* otherwise bare Ge(001)-(2×1), reaction SiH2Cl* → SiHCl* + H* (decomposition of an adsorbed fragment; the group's H moves to a surface Ge atom that is three or more bonds from its site, and its Si atom bonds to a surface Ge atom that is two bonds from its site) at the two atoms of one dimer (Ge-SiH2Cl and Ge-Cl), 2.56 nm² cell: rev-vdW-DF2//r2SCAN+rVV10 (remark: not checked against measurements; the reference surface relaxed to a lower form) ΔE$_r$ (product at best site found) -0.03 eV